## barium titanium borate (P-31c)
r²SCAN+rVV10 results
calculated band gap: 2.88 eV

## Ba5Ru2O9(O2) (C2/c)
HSE06 results
calculated band gap: 2.71 eV